tetragonal ordered In0.5Ga0.25Al0.25As in P-4m2 by DFT-r2SCAN => mean atomic volume 25.5 Å³ per atom
BiSbTe3, 2D form, +1.5% biaxial strain in its plane by DFT-r2SCAN => calculated smallest direct gap 1.162 eV
monoclinic ordered AlP0.5As0.5 in Pm by GFN1-xTB (tight binding) => mean atomic volume 21.5 Å³ per atom
monoclinic ordered Hf0.25Ti0.75O2 in Pm by GFN1-xTB (tight binding) (remark: doubtful: it relaxed to a cell whose proportions differ from the given one's by over 8%) => hole effective mass m_h* harmonically averaged over directions 1.487 mₑ